Calculated properties

HSE06 on r2SCAN geometries predicts that a Zn atom (bonded to 5 O at 1.97 to 2.12 Å) in a-InGaZnO4 model prepared by cooling at 270 K/ps (quenched sample no. 6, free of defects) (remark: such values missed their lab check; a learned potential made the glass; the sign means little, as η is near 1) has a zinc-67 quadrupolar coupling C_Q of -6.3 MHz.